{"formula": "ordered Hf0.5Zr0.5O2", "sg": "Pc", "case": "silicon–silicon complex (SiHf–SiHf), polar orthorhombic phase, Hf and Zr in alternate (001) planes, charge +1, spin 1/2, about C1 symmetry, nucleus: Zr with 7 O at 2.04 to 2.33 Å, 2.33 Å from the atom with the most spin", "xc": "r²SCAN on HSE06 geometries", "remark": "a lower, rearranged state exists", "⁹¹Zr quadrupole coupling constant C_Q [MHz]": -35.4, "local spin population from Voronoi analysis [electrons]": -0.007}